DFT results

Within TASK, O vacancy in the vicinity of the a-In2O3/a-HfO2 interface (1.6 Å from interface 2 in a-In2O3, coordinated by 4 In) (remark: one site in one model; shallow levels aren't counted; a nearby site is lower; a lower state of another sort isn't counted; a lower structure may be missing) is found to have a stable charge state q for any EF in the a-In2O3 gap of 2 e.